DFT results

HSE06 ΔSCF on r²SCAN+rVV10 geometries run on bare β-Ga2O3(010), surface Ga atom (bonded to 3 O, and to C of the adsorbate; 0.3 Å above the adsorbate-free surface's top heavy atom) beside reacted AlMe2(OiPr) (split into C4H10AlO (on Ga and O) and CH3 (on Ga)), coverage 0.73 per nm² (remark: its lab check passed, but had no case like this; the surface is metastable, as it has a lower form; its calibration, in a metal, may not carry over; other products may be lower) finished: Ga 2p3/2 core ionization energy (relative to the vacuum level of the surface with no adsorbate, calibrated using one experimental peak) = 1123.15 eV